First-principles data

crystal & case & theory & remark & shortest bond length Ta-Ta [Å] & longest bond length Ta-Ta [Å] & bond length Ta-Cl (to the adsorbate) [Å] \\
\hline
bare (110)-oriented tantalum surface & surface Ta atom (bonded to 10 Ta, and to Cl of the adsorbate; 0.1 Å above the adsorbate-free surface's top heavy atom; one of 4 alike) beside reacted BCl3 (split into BCl (on Ta) and 2 × Cl (on Ta)), surface coverage 0.81 nm⁻² & r2SCAN+rVV10 & other products may be lower & 2.75 & 3.47 & 2.55 \\